{"formula": "gas-phase dissociative electron attachment e⁻ + Mo(vinyl)F5 → Mo(vinyl)F4 + F⁻", "xc": "ωB97M-V//ωB97X-D3(BJ)", "remark": "not checked against measurements", "minimum energy thermochemically required for the reaction at 0 K [eV]": -0.35}
{"formula": "the gas-phase dissociative electron attachment e⁻ + HfCl2I → HfCl2⁻ + I", "xc": "ωB97M-V//ωB97X-D3(BJ)", "remark": "not checked against measurements; includes a large, rough spin-orbit shift", "minimum energy thermochemically required for the reaction at 0 K [eV]": 2.17}
{"formula": "the gas-phase ion-pair formation e⁻ + SnMe3(NSi2H6) → SnMe3⁺ + NSi2H6⁻ + e⁻", "xc": "PBE0-D3(BJ)//ωB97X-D3(BJ)", "remark": "not checked against measurements", "minimum energy thermochemically required for the reaction at 0 K [eV]": 7.08}
{"formula": "the gas-phase dissociative ionization e⁻ + Ta(NtBu)(NH2) → Ta(NH2)⁺ + NtBu + 2 e⁻", "xc": "PBE0-D3(BJ)//ωB97X-D3(BJ)", "remark": "not checked against measurements; a ground state's spin is unsure", "minimum energy thermochemically required for the reaction at 0 K [eV]": 12.56}
{"formula": "the gas-phase dissociative ionization e⁻ + Ga(NHMe)3 → Ga(NHMe)2 + NHMe⁺ (rearranged) + 2 e⁻", "xc": "r²SCAN-D4//ωB97X-D3(BJ)", "remark": "not checked against measurements", "minimum energy thermochemically required for the reaction at 0 K [eV]": 9.38}
{"formula": "loss of I⁻ from ReI5 on gas-phase electron attachment to leave neutral ReI4", "xc": "PBE0-D3(BJ)//ωB97X-D3(BJ)", "remark": "not checked against measurements", "minimum energy thermochemically required for the reaction at 0 K [eV]": -1.42}
{"formula": "the gas-phase dissociative ionization e⁻ + GeH2MeCl → GeHMeCl + H⁺ + 2 e⁻", "xc": "PBE0-D3(BJ)//ωB97X-D3(BJ)", "remark": "not checked against measurements", "minimum energy thermochemically required for the reaction at 0 K [eV]": 17.02}
{"formula": "gas-phase dissociative ionization e⁻ + Sn(tBu) → Sn + tBu⁺ + 2 e⁻", "xc": "PBE0-D3(BJ)//ωB97X-D3(BJ)", "remark": "not checked against measurements; an atom's spin-orbit lowering may be too small", "minimum energy thermochemically required for the reaction at 0 K [eV]": 8.43}
{"formula": "the gas-phase dissociative electron attachment e⁻ + MoCl5 → MoCl4⁻ + Cl", "xc": "CCSD(T)//ωB97X-D3(BJ)", "remark": "not checked against measurements; a large triples correction", "minimum energy thermochemically required for the reaction at 0 K [eV]": -0.98}
{"formula": "InCl(OH)⁻ + Cl dissociation channel of electron attachment to an isolated InCl2(OH) molecule", "xc": "ωB97M-V//ωB97X-D3(BJ)", "remark": "not checked against measurements", "minimum energy thermochemically required for the reaction at 0 K [eV]": 0.79}
{"formula": "the gas-phase ion-pair formation e⁻ + InCl2(OH2) → InCl(OH2)⁺ + Cl⁻ + e⁻", "xc": "CCSD(T)//ωB97X-D3(BJ)", "remark": "not checked against measurements", "minimum energy thermochemically required for the reaction at 0 K [eV]": 7.14}
{"formula": "gas-phase NbCl5⁺ production via e⁻ + NbCl5(NH3) → NbCl5⁺ + NH3 + 2e⁻", "xc": "B2GP-PLYP-D3(BJ)//ωB97X-D3(BJ)", "remark": "not checked against measurements", "minimum energy thermochemically required for the reaction at 0 K [eV]": 11.25}
{"formula": "reaction RhF(NH2)(g) + e⁻ → Rh(NH2)⁺(g) + F(g) + 2e⁻", "xc": "PBE0-D3(BJ)//ωB97X-D3(BJ)", "remark": "not checked against measurements; a ground state's spin is unsure", "minimum energy thermochemically required for the reaction at 0 K [eV]": 11.62}
{"formula": "gas-phase SnF2(OH)⁺ production via e⁻ + SnF2(OH)2 → SnF2(OH)⁺ + OH + 2e⁻", "xc": "r²SCAN-D4//ωB97X-D3(BJ)", "remark": "not checked against measurements", "minimum energy thermochemically required for the reaction at 0 K [eV]": 12.96}
{"formula": "the gas-phase dissociative ionization e⁻ + HC3N → C2H⁺ + CN + 2 e⁻", "case": "parent molecule: cyanoacetylene", "xc": "PBE0-D3(BJ)//ωB97X-D3(BJ)", "minimum energy thermochemically required for the reaction at 0 K [eV]": 18.24}
{"formula": "gas-phase dissociative ionization e⁻ + In(tBu)2 → In(tBu)⁺ + tBu + 2 e⁻", "xc": "ωB97M-V//ωB97X-D3(BJ)", "remark": "not checked against measurements", "minimum energy thermochemically required for the reaction at 0 K [eV]": 7.14}